BeCdSe2 [Pmn21], (100) surface, 5.8 Å film by HSE06 hybrid DFT -> calculated minimum direct band gap 3.062 eV
FrLuSe2, (11-20) film, about 8 Å thick (on the ordered crystal's own axes) by HSEsol -> calculated minimum direct band gap 2.761 eV
Li2RaSnSe4 [I-42m], (100) surface, 7.1 Å film by HSE06 hybrid DFT -> calculated minimum direct band gap 3.014 eV
Rb2NiBr4Cl2 [I4/mmm, No. 139] by HSE06 hybrid DFT -> calculated minimum direct band gap 1.051 eV